| crystal | system | functional | remark | gas-phase electronic contribution to ΔG‡ at 25 °C [kJ/mol] | continuum solvation contribution to ΔG‡ at 25 °C [kJ/mol] | contribution of the zero-point energy change to the free energy of activation at 25 °C [kJ/mol] | thermal enthalpy term ΔH‡_therm of the Gibbs energy of activation at 25 °C [kJ/mol] | −TΔS‡ at 25 °C [kJ/mol] |
|---|---|---|---|---|---|---|---|---|
| NH3-aided attack of water that breaks the Ge–Ge bond of the Ge cluster model Ge(OH)3-GeH3 in the aqueous phase | microsolvated by 3 extra waters, 1 mol/L etchant, associative route | ωB97M-V/SMD//B3LYP-D4 | this method missed its lab check; ωB97M-V's barriers for Ge and SiGe are far above those from measured etch rates | 50.5 | 7.8 | -3.4 | -2.8 | 60.0 |